Simulation summary

r2SCAN+rVV10 run on otherwise hydrogen-covered silicon (110) face, band of the symmetric Si-Cl stretch of Cl bonded to Si (mixed with the Si-Si stretch of SiH bonded to two Cl and Si; one mode per cell) at the reacting site after the step SiHCl3(g) → SiHCl2* + Cl* (at two bonded surface atoms (bare Si and bare Si)), 1.3 nm² supercell (remark: not checked against measurements; this method's intensities are noisy on Si and Ge, and weak ones by twofold or more; the product may have lower forms) finished: infrared intensity I⊥ (per cell, field perpendicular to the surface plane) = 35 km/mol
DFT-PBEsol run on α-cristobalite SiO2(101) with 4.9 single silanols per nm², band of the antisymmetric C-H stretch of CH3 bonded to N (the lower in wavenumber of 2 such; 3 modes per cell) at the reacting site after the step O-Hf(C5H5)(NMe2)2* → O-HfH(C5H5)(NMe2)* + MeN=CH2 (earlier: HfCp(NMe2)3 binds at O-H and loses NMe2 as HNMe2), 1.6 nm² cell (remark: not checked against measurements; the product may have lower forms; rough, from few k-points) finished: IR intensity per cell summed over both in-plane directions = 120 km/mol